Calculated properties

Task: estimate the r²SCAN+rVV10 result for Rb2S3 in Cmc21 (remark: without LO-TO splitting).
Answer: ω_max(Γ) 463 cm-1